Simulation summary

compound, symmetry, system, method, remark, result, measured
FeNb₂S₆, No. 12, "free-standing 2D crystal, 2-layer-thick film", HSE06, "doubtful: the cells may be in different spin or electronic states, so their differences needn't come from the stated change", magnetic moment per atom 0.24 μ_B/atom, -
ordered CdSe₀.₁₂₅Te₀.₈₇₅, No. 25, -, M08-SO, doubtful, RI at 589 nm 2.567; RI at 193 nm 2.814; 193 nm extinction coefficient 2.683, -
RbZnP, No. 187, "P-site Te (Te(P)), on 1 of 12 sublattice sites", HSE06, -, calculated largest spacing between adjacent energy levels near the Fermi level 1.420 eV; calculated E_LUMO − E_HOMO 0.000 eV, -
pyrite-type MgO₂, -, "Mg-site Sb (Sb(Mg)), on 1 of 16 sublattice sites", LDA, -, total magnetic moment per cell 1 Bohr magnetons; max. atomic spin moment ms 0.089 Bohr magnetons, -
CoNi₃Cu₃, No. 44, -, OFR2, doubtful: it includes the strain energy of another functional's geometry, formation energy from the elements 0.06 eV per atom, -
ordered In₀.₆Al₀.₄P₀.₆As₀.₄ (100), No. 44, thickness t = 8.2 Å, SCAN+rVV10, -, IP 5.35 eV, -
Au₃Ag₂Zn₂, No. 12, -, MACE-MPA-0 (machine-learned potential), -, formation energy from the elements -0.12 eV per atom, -
CsCa2O6I, R3, -, r2SCAN, -, stiffness matrix element C44 26.20 GPa; VRH Poisson's ratio 0.321; polycrystalline P-wave velocity 5.047 km/s; vt (polycrystal) 2.590 km/s; θD^el 341.7 K, -
KAs₂, No. 12, -, MACE-MPA-0 (machine-learned potential), -, formation energy from the elements -0.33 eV per atom, KAs2 (phase not stated): formation enthalpy -127.2 kJ/mol (298 K)
CaMg2CdTe2Se2, I4/mmm, -, PBEsol, -, directionally averaged hole effective mass (harmonic mean) 0.644 mₑ; modulus of rigidity (Hill average) 30.73 GPa; Hill-averaged Young's modulus 77.59 GPa; stiffness matrix element C11 105.0 GPa; stiffness matrix element C12 28.97 GPa; stiffness matrix element C13 29.26 GPa, -
Hf₅C₄N (001), No. 87, thickness t = 6.9 Å, r2SCAN, -, "near-Fermi-level density of states (DOS, window half-width ≈ 0.2 eV) 0.164 states/eV per atom", -
BaMgAgAl, No. 160, -, PBEsol, -, "near-Fermi-level density of states (DOS, window half-width ≈ 0.4 eV) 0.666 states/eV per atom", -
BaCaMgMoO6, F-43m, -, PBEsol, doubtful, directionally averaged hole effective mass (harmonic mean) 1.387 mₑ, -
V₂CdBr₆, No. 12, -, rVV10, not the ground state, V/N 27.1 Å3/atom, -
AgInSeTe, No. 160, "Te-site As (As(Te)), on 1 of 7 sublattice sites", vdW-DF-cx, doubtful: it includes the strain energy of another functional's geometry, substitution energy 0.59 eV, -
ordered SnS₀.₂Se₀.₈ (100), No. 12, thickness t = 12.1 Å, HSE06, "doubtful: the cells may differ in a second way, such as a distortion that only some of them made, so their differences needn't come from the stated change", calculated minimum vertical band gap 1.206 eV, -
Hf₂TaGe₆, No. 21, -, HSE03, -, "near-Fermi-level density of states (DOS, window half-width ≈ 0.2 eV) 0.247 states/eV per atom", -
CoO₈Cl₂, No. 148, "free-standing 2D crystal, 2-layer-thick film", LDA, -, IP 7.21 eV, -
Zr3Ta2C5, C2/m, "(100) surface, 9.3 Å film", PBEsol, -, surface energy γ 4.42 J m⁻², -
Pb₂CdSe₂Te (010), No. 71, thickness t = 9.1 Å, MACE-MPA-0 (machine-learned potential), -, surface energy γ 0.19 J m⁻², -
Tl₂Te₃ (010), No. 15, thickness t = 9.7 Å, r2SCAN, -, average nearest-neighbour interatomic distance 3.053 Å; extent of the slab's atomic coordinates along the surface normal 8.005 Å; shortest interatomic contact 2.798 Å, -
LaRhCoAs₂, No. 129, "As-site Ga (Ga(As)) (5-fold site), 12.5% Ga substitution", HISS, -, "near-Fermi-level density of states (DOS, window half-width ≈ 0.4 eV) 0.290 states/eV per atom", -
Hf2CoCu3Al2, P3m1, "neutral Co vacancy, 32-atom cell, from the pure elements", r2SCAN, -, defect formation enthalpy ΔHf 1.60 eV, -
CdHg₂SeTe₂ (010), No. 36, thickness t = 3.9 Å, HSE06, -, conduction band minimum below the vacuum level 3.77 eV, -
Rb₂Li₄Br₅Cl, No. 5, -, r2SCAN, -, formation energy from the elements -1.95 eV per atom, -
Mg4IrPtAl2, P-6m2, -, HSE06, -, "near-Fermi-level density of states (DOS, window half-width ≈ 0.2 eV) 0.351 states/eV per atom", -
AgZn₂AlSe₄, No. 121, -, SevenNet-l3i5 (machine-learned potential), -, formation energy from the elements -0.66 eV per atom, -
WCu₄Al₃ (110), No. 123, thickness t = 7.8 Å, PBEsol, -, vacuum work function 4.49 eV, -
CrPd₆In, No. 123, -, PBEsol, -, a-axis length 3.900 Å; lattice parameter c 7.830 Å, -
HfZr₂STe₅, No. 8, -, r²SCAN+D3(BJ), -, formation energy from the elements -1.17 eV per atom, -
PdAu₂Zn₆ (100), No. 12, thickness t = 8.3 Å, LDA, doubtful: it includes the strain energy of another functional's geometry, surface energy γ 1.59 J m⁻², -
K₂SrZn₂S₄ (010), No. 12, thickness t = 8.0 Å, PBEsol+D3(BJ), -, IP 3.95 eV, -